## H at an interstitial site in amorphous In-Sn-Zn oxide (In:Sn:Zn = 4:1:1 at. ratio)
DD-PBE0 results
remark: a learned potential made the glass; not checked against measurements; leaves out levels buried in the valence band; some of its traps are shallow in r2SCAN, and may ionise in a larger cell
site-to-site standard deviation of the filled KS defect state, q = -1, hydroxyl plus two trapped electrons: 0.47 eV

## interstitial H in amorphous In-Si oxide (In:Si = 5:1)
HSE06 (relaxed in HSE06) results
remark: a learned potential made the glass; not checked against measurements; leaves out levels buried in the valence band; some of its traps are shallow in r2SCAN, and may ionise in a larger cell
site-to-site standard deviation of the filled KS defect state, q = -1, hydroxyl plus two trapped electrons: 0.31 eV

## interstitial H in amorphous Sn-Zn oxide (Sn:Zn = 1:1)
HSE06 (relaxed in HSE06) results
remark: a learned potential made the glass; not checked against measurements; leaves out levels buried in the valence band; some of its traps are shallow in r2SCAN, and may ionise in a larger cell
site-to-site standard deviation of the filled KS defect state, q = -1, hydroxyl plus two trapped electrons: 0.37 eV

## oxygen vacancy in amorphous indium–tin oxide (In:Sn atomic ratio 5:1)
HISS results
remark: a learned potential made the glass; leaves out levels buried in the valence band; some of its traps are shallow in r2SCAN, and may ionise in a larger cell
standard deviation over sites of the occupied Kohn-Sham defect level, charge 0: 0.32 eV

## V_O in a-In-Sn-Zn-O (In:Sn:Zn = 3:1:2)
HSE06 (relaxed in HSE06) results
remark: a learned potential made the glass; probably too shallow; leaves out levels buried in the valence band; some of its traps are shallow in r2SCAN, and may ionise in a larger cell
standard deviation over sites of the occupied Kohn-Sham defect level, charge 0: 0.34 eV